DFT results

We ran rev-vdW-DF2 on the saddle-point configuration for an inward O hop at the Ir(111) surface (adsorbed O at 15.5 nm⁻² (9/cell), least-bound atom only, rest left on the surface, connecting its best site in the top 2.15 Å with its best site 2.15–4.3 Å into the slab) (remark: the saddle leads to a state with a displaced host atom) and found that its maximum host displacement Δr_max due to all O atoms in the cell is 1.69 Å and its total host strain energy E_strain from all O atoms in the cell is 7.13 eV.